[TM] NiBiSe (#198) (remark: doubtful: it includes the strain energy of another functional's geometry): ΔEf = -0.27 eV per atom
[r2SCAN meta-GGA] Sc₂GeN (#194): volume = 15.3 Å³ per atom